Si on the Ru site at the Σ3 (112)[1-10] symmetric tilt grain boundary of CsCl-type RuAl (number of solute atoms per unit GB area = 1.15 nm⁻²) was studied in r²SCAN (remark: not checked against measurements), where its E_seg (best site, relative to the matching site in bulk RuAl, negative if bound) equals -0.85 eV.